Simulation summary

Ba3Ti2O7 [Fmm2] by r2SCAN, for one domain at 0 K => size of the longitudinal piezoelectric coefficient d along c 24.0 pC/N
ScAl2N3 [Cmc21] by r2SCAN, for one domain at 0 K => size of the longitudinal piezoelectric coefficient d along c 19.9 pC/N
NdN (neodymium(III) nitride) [#186] by r2SCAN, for one domain at 0 K => size of the longitudinal piezoelectric coefficient d along c 62.3 pC/N
rhombohedral lithium metaniobate [#161] by r2SCAN, for one domain at 0 K => size of the longitudinal piezoelectric coefficient d along c 7.3 pC/N
KNaNbOF5 [#33] by r2SCAN, for one domain at 0 K => size of the longitudinal piezoelectric coefficient d along c 1.2 pC/N
SiO2 (silicon(IV) oxide) [#155] by r2SCAN, for one domain at 0 K => size of the longitudinal piezoelectric coefficient d along c 0.0 pC/N
Ba9La2Ti12O36 [#156] by r2SCAN, for one domain at 0 K => size of the longitudinal piezoelectric coefficient d along c 19.6 pC/N
AcN [P63mc] by r2SCAN, for one domain at 0 K => size of the longitudinal piezoelectric coefficient d along c 53.3 pC/N
bromellite (beryllium monoxide) by PBEsol, for one domain at 0 K => size of the longitudinal piezoelectric coefficient d along c 1.0 pC/N
BaZnO2 [P3121] by r2SCAN, for one domain at 0 K => size of the longitudinal piezoelectric coefficient d along c 0.0 pC/N
CaMgCd2O4 [Pmn21] by r2SCAN, for one domain at 0 K => size of the longitudinal piezoelectric coefficient d along c 83.8 pC/N
LiHoMgWN4 [#82] by r2SCAN, for one domain at 0 K => size of the longitudinal piezoelectric coefficient d along c 0.0 pC/N